Compound	System	Theory	Shortest Mg–O bond length [Å]	Largest bonded Mg–O distance [Å]	d(Mg–N_ads) [Å]
bare MgO(100)	surface Mg atom (bonded to 5 O, and to N of the adsorbate; 0.1 Å above the adsorbate-free surface's top heavy atom) beside intact adsorbed NH3, coverage 0.71 per nm²	r2SCAN+rVV10	2.12	2.20	2.23